DFT results

1. SrSb2 (P21/m), neutral Sb vacancy, site 2e at 0.44 0.25 0.89, Sb-rich: r2SCAN+rVV10 defect formation enthalpy ΔHf 0.39 eV
2. BeZnSn2As4 (I-4, No. 82): r2SCAN E_hull 5 meV/atom, energy of cohesion 3.16 eV per atom, volumetric mass density 5.35 g cm⁻³, E_form (SOC) -0.250 eV per atom
3. ordered Mg0.25Zn0.75Se (I-42m, No. 121), Ni dopant on a Mg site, under the most favorable growth conditions for the defect: r2SCAN with HSE06 band edges E_form at the VBM (q = +2) 0.70 eV, E_form at the VBM (q = +1) 0.02 eV, E_form at the VBM (q = 0) 0.45 eV, E_form at the VBM (q = -1) 2.52 eV, E_form at the VBM (q = -2) 5.95 eV
4. 2H-germanium, (10-11) slab, terminated by Ge over Ge and Ge: r2SCAN work function Φ 4.68 eV; vs lab value: Ge (diamond, Fd-3m): work function = 5 eV